First-principles data

- bare W(110), Cl atom (bonded to 3 W of the surface) of reacted SiCl2 (split into ClSi (on W) and Cl (on W)), coverage 0.88 per nm²: r2SCAN+rVV10 (remark: other products may be lower) min. Cl-W bond length (to surface) 2.48 Å, maximum Cl–W bond distance to the substrate 2.58 Å, Δz above the uppermost heavy atom of the adsorbate-free surface 1.9 Å